{"formula": "Ru deposition on the (10-15) face of Ru via thermal ALD half-cycles of Ru(acac)3 and B2H6", "case": "doses: 10 Pa for 2 s then 100 Pa for 10 s, with 5 s purges, acac: acetylacetonate", "xc": "a mean-field microkinetic model on optB88-vdW//rev-vdW-DF2 (worse than guessing on published processes)", "remark": "this model missed its lab check; every site acts as a step edge in the model; the precursor already loosens a ligand as it lands; the model has no sink for the precursor's carbon, so any that stays limits growth; saturation is unsure, as dense layers rebuild the surface; no growth of Ru, with solid B favoured; that may be false, as this functional puts deposition too far uphill", "net Ru growth per cycle (100 °C) [atoms/nm²]": 0.00, "net Ru growth per cycle (200 °C) [atoms/nm²]": 0.00, "net Ru growth per cycle (300 °C) [atoms/nm²]": 0.00, "net Ru growth per cycle (400 °C) [atoms/nm²]": 0.00}